Computed values

At the HISS level, CdCsAs(100) surface (space group P4/nmm, #129) (6.9 Å film) shows a VBM depth below vacuum of 3.47 eV.
At the vdW-DF3-opt1 level, the neutral C self-interstitial in Ni3C (space group P6_322, #182) (24-atom cell) shows an electronic DOS in a window of about ±0.4 eV centered on the Fermi energy of 0.523 states/eV per atom.
According to WC, Na2CsH2F (space group Immm, #71) has a calculated widest DOS gap near the Fermi level EF of 2.569 eV and a calculated highest occupied to lowest unoccupied eigenvalue gap of 2.569 eV.
According to HSE06, a neutral Sn monovacancy in Sn4Rh (space group C2/m, #12) (30-atom cell) has an electronic DOS in a window of about ±0.4 eV centered on the Fermi energy of 0.375 states/eV per atom.
At the PBEsol level, a neutral Ni-on-Nb antisite in Nb2NiSi2 (space group Immm) (35-atom cell, from the pure elements) shows an energy of formation of 2.32 eV.
At the HSE06 level, Ce2N2Se(10-11) surface (space group P-3m1, #164) (9.1 Å film) shows a calculated band gap of 1.50 eV.
At the PBEsol level, Sc at the Ba position in NiBaO3 (space group P6_3mc, #186) (1 in 6) shows a net spin magnetization integrated over the cell of 1 μB and a highest spin magnetic moment among all atomic sites of 0.221 μB.
At the HSE06 level, a neutral Nb monovacancy in InRh4NbMg2 (space group P4/mmm, #123) (32-atom cell) shows an electronic DOS in a window of about ±0.4 eV centered on the Fermi energy of 0.251 states/eV per atom.